Calculated properties

Formula  Symmetry  System  Theory  Remark  Surface energy [J/m²]  lab value
magnesium oxide (MgO)  -  (110) slab, film thickness 17.9 Å  revPBE  doubtful: it includes the strain energy of another functional's geometry  2.00  MgO (Fm-3m): surface energy 1.2 J/m² (single crystal, solid-vapour)
Al₂NP(100) surface  P4̄m2  film thickness 16.0 Å  MACE-MPA-0 (machine-learned potential)  -  0.85  -
MgZnO2  R3m  (11-20) surface, 9.8 Å film  GGA-PBE  -  1.10  -
niobium pentoxide (Nb₂O₅)  Pmmn  (010) slab, film thickness 19.3 Å  GGA-PBE  doubtful: it includes the strain energy of another functional's geometry  0.54  -
rock-salt MgSe  Fm-3m  (110) surface, 3.9 Å film  PBEsol+D3  -  0.81  -
barium calcium molybdenum oxide Ba₂CaMoO₆  Fm3̄m  (110) slab, film thickness 5.9 Å  SevenNet-l3i5 (machine-learned potential)  -  0.77  -
ordered PbS₀.₈Se₀.₂(010) surface  C2/m  film thickness 8.6 Å  GGA-PBE  -  0.23  -
tantalum pentoxide (Ta₂O₅)  Cmmm  (010) slab, film thickness 19.7 Å  GGA-PBEsol  doubtful: it includes the strain energy of another functional's geometry  0.84  -